Computed values

According to GGA-PBEsol, an O vacancy in a stack of amorphous Al2O3 between Mo(110) electrodes with 6.2 more O per nm² (1.2 Å from the electrode's outer plane at interface 2, at a site bonded to 1 Al + 3 Mo, 8.9×10¹³ per cm²) (remark: one site in one model; not checked against measurements) has a defect formation energy at the electrode Fermi level, referenced to O$_{2}$ molecules of 3.97 eV, a gettering energy of this site's O into interior interstitial sites of the electrode (negative = favorable) of 2.78 eV and a ΔE(O: this site → nearer interface), negative if favorable of -0.08 eV.
According to HSE06 on r²SCAN geometries, a Zn atom (bonded to 4 O at 1.91 to 2.03 Å) (the higher in coupling of 2 such) in amorphous In-Ga-Zn oxide (In:Ga:Zn = 3:1:1) (defect-free, quenched sample 1) (remark: such values missed their lab check; a learned potential made the glass; the sign means little, as η is near 1) has a zinc-67 quadrupolar coupling C_Q of -16.2 MHz.
According to HSE06-D3(BJ)//r²SCAN+rVV10, the reaction Si2H6(g) + H* → Si2H5* + H2(g) (exchange with a surface group; the molecule's Si atom gives one of its own H atoms to the leaving group, and takes the surface's) at a surface Ge atom next to Ge on H-terminated Si(001)-(2×1) (lateral cell area of 2.36 nm²) (remark: not checked against measurements) has a ΔE‡ (from the adsorbed state) of 2.25 eV, a relative energy of the transition state (zero = separated reactants) of 1.72 eV, a barrier for the back reaction of the adsorbed products of 2.41 eV and an energetic span of the reaction path, desorption included (largest rise from any state to a later one) of 2.25 eV.
According to GGA-PBEsol, Al-doped tetragonal (P42/nmc) HfO$_{2}$ with Al on 6.25% of cation sites and compensating vacancies on 1.56% of O sites (coherent with the (001) plane of the polar phase at -1% biaxial strain, in its own most stable orientation, one SQS supercell (Hf$_{30}$Al$_{2}$O$_{63}$)) (remark: the same calculation in r2SCAN+rVV10 missed its lab check; the tetragonal cell is distorted, and is tetragonal only on average) has a ⟨ε^S⟩, static relative permittivity of 29.0, a clamped out-of-plane static dielectric constant with the c axis lying in the film plane of 33.7, a smallest eigenvalue of the static ε$_{r}$ tensor at zero strain change of 21.0, a middle principal static relative permittivity at fixed strain of 30.9 and a largest principal static dielectric constant at fixed strain of 35.1.
According to harmonic transition-state theory on r²SCAN+rVV10//rev-vdW-DF2, the surface reaction MoOI$_{3}$_ads → MoOI$_{2}$_ads + I_ads on Mo(110) with 14.3 × 10¹⁴ cm⁻² of preadsorbed Si (lateral cell area: 1.12 nm²) (remark: the same calculation in rev-vdW-DF2 missed its lab check on clean surfaces' barriers) has a log10 of the rate constant of the forward reaction in s⁻¹ at 200 °C of 6.7, a log10 of the rate constant of the forward reaction in s⁻¹ at 300 °C of 7.7 and a log10 of the rate constant of the forward reaction in s⁻¹ at 400 °C of 8.3.
At the HISS + one-dimensional multiphonon theory with HSE06 coupling level, an O$_\text{i}$ center in α-GaN (total spin moment of 1 μB in the -1 charge state and 0 μB in the -2 charge state, with a metastable structure in the -2 charge state) (remark: one charge is never the lowest (negative U); depends on where the coupling is taken; such values missed their lab check badly, and real capture can be far faster) shows a direct multiphonon electron capture cross-section at 300 K, charge state -1 of 1.3e-18 cm².
At the rev-vdW-DF2 level, the reaction HCl* → Cl* + H* on Ni/Si-terminated NiSi(111) (remark: this method missed its lab check) shows a forward activation barrier from the adsorbed reactant of 0.06 eV and a transition-state energy relative to the gas-phase reactant of -0.22 eV.
According to BEEF-vdW + harmonic transition-state theory on rescaled rev-vdW-DF2 geometries and vibrations, inward migration of boron at the aluminum-terminated θ-CuAl$_{2}$(001) surface (B areal density 1.4 nm⁻², from the energetically preferred site in the top 2.15 Å to that 2.15–4.3 Å below the surface) (remark: not checked against measurements) has a common logarithm of the first-order rate constant (s⁻¹) at 200 °C of 9.5, a common logarithm of the first-order rate constant (s⁻¹) at 300 °C of 10.2 and a common logarithm of the first-order rate constant (s⁻¹) at 400 °C of 10.6.